First-principles data

[HSE12] (100) In₂AlAs₃ surface (C2, monoclinic), 6.3 Å thick: EA = 4.46 eV
[HSE06] (010) Cu₂CdSiS₃Se surface (Cm, monoclinic), 11.6 Å thick: EA = 3.94 eV
[SOGGA] Na2CN2 (C2/m), (100) surface, 9.5 Å film: EA = 1.70 eV
[HISS] (100) BaAgSF surface (P4/nmm, tetragonal), 4.2 Å thick: EA = 2.51 eV
[PBEsol] Sn₂PtS₅Se, neutral v_S (site 3 of 5) in a sheet, 27 atoms/cell (remark: doubtful): EA = 4.64 eV
[r2SCAN] Sn₂HfSiO₆ (R3, rhombohedral), nanosheet, 2L (remark: doubtful): EA = 2.37 eV
[HSE06] (101) BaSr₂Fe₂O₆ surface (I4/mmm, tetragonal), 7.6 Å thick (remark: not the ground state; doubtful: this k-mesh is coarse for a metal): EA = 2.52 eV
[HSE12s] (112̄0) MgCuP surface (P6₃mc, hexagonal), 3.9 Å thick: EA = 3.60 eV
[HSE06+D3] ZnPS3 (P-1), sheet, 1 layer: EA = 2.80 eV
[r2SCAN] (010) perovskite BiInO₃ surface (Pna2₁, orthorhombic), 8.4 Å thick: EA = 2.92 eV
[HSE06] (010) ZrO₂ surface (C2/m, monoclinic), 7.4 Å thick: EA = 2.13 eV; vs lab value: ZrO2 (phase not stated): electron affinity = 2.5 eV
[SOGGA] (001) Sr₂La₂O₅ surface (Cmce, orthorhombic), 13.6 Å thick: EA = 1.29 eV
[PBEsol] (112̄0) RbLi₂BiCl₆ surface (R3̄, rhombohedral), 9.9 Å thick (remark: doubtful: the cell's symmetry or starting geometry may have kept it from a lower structure): EA = 3.71 eV
[PBEsol] (110) ThTlTe₂Br surface (P2₁/m, monoclinic), 8.0 Å thick: EA = 4.17 eV
[PBEsol] (101̄0) PbSnSSe surface (R3̄m, rhombohedral), 6.0 Å thick: EA = 4.18 eV
[HISS+SOC] (100) Na₂TlPS₄ surface (I4̄2m, tetragonal), 10.6 Å thick: EA = 3.11 eV
[HSE06] Ba2ZnBi2 (Cmc21), (100) surface, 7.3 Å film: EA = 2.78 eV
[r2SCAN] (001) ullmannite-type IrSbS surface, 9.0 Å thick: EA = 4.62 eV
[vdW-DF-cx] Ca3TaN3 (Cmcm), (001) surface, 12.7 Å film: EA = 2.91 eV
[PBEsol] (010) InGaTe₃ surface (Cc, monoclinic), 19.2 Å thick: EA = 4.30 eV
[optB86b-vdW] Sb₂SSeTe, nanosheet (remark: doubtful): EA = 5.11 eV
[SCAN+rVV10] (001) T-YNbO₄ surface, 13.6 Å thick: EA = 3.36 eV
[SOGGA] (100) MgAc₂O₄ surface (I4/mmm, tetragonal), 9.8 Å thick: EA = 1.68 eV
[HSE06] (100) KBiO₂ surface (C2/c, monoclinic), 6.4 Å thick: EA = 2.17 eV